DFT results

Q: What does HISS give for DyAl2Si2 (P-3m1) (remark: not the ground state)?
A: The theoretical band gap is 0.00 eV.

Task: estimate the M06-SX result for Cl6FeK2Ni (C2).
Answer: theoretical band gap 3.19 eV

Task: estimate the r2SCAN+rVV10 result for a (101)-oriented surface of Ru2Ti3 (P4/mmm) (11.9 Å film).
Answer: theoretical band gap 0.00 eV

Task: estimate the optB88-vdW result for a two-dimensional crystal of PtSe4Sn (C2/m) (3 layers).
Answer: theoretical band gap 0.51 eV

Q: What does HISS give for Hg2MgS3 (Imm2)?
A: The theoretical band gap is 1.92 eV.

Q: What does HSE06 give for a (010)-oriented surface of CuNi3Sn3 (Cm) (4.0 Å film)?
A: The theoretical band gap is 0.00 eV.

Q: What does HSEsol give for a (10-10)-oriented surface of Co2Ga4IrNi (R-3m) (3.6 Å film)?
A: The theoretical band gap is 0.00 eV.

Task: estimate the LDA result for HfTa2Te6 (C2/m).
Answer: theoretical band gap 0.00 eV

Task: estimate the PBEsol result for a (0001)-oriented surface of Co3Fe2 (R-3m) (12.1 Å film).
Answer: theoretical band gap 0.00 eV

Task: estimate the optB86b-vdW result for B3C5Ce4 (Pmm2).
Answer: theoretical band gap 0.00 eV

Q: What does HSE06 give for Br5ClLi4Rb2 (C2)?
A: The theoretical band gap is 5.41 eV.

Task: estimate the HSE12s result for a (10-10)-oriented surface of NbV2 (P6_3/mmc) (13.1 Å film).
Answer: theoretical band gap 0.00 eV